According to DFT-r2SCAN, BaFS in Cmce, #64 has an energy of formation of -2.9 eV per atom.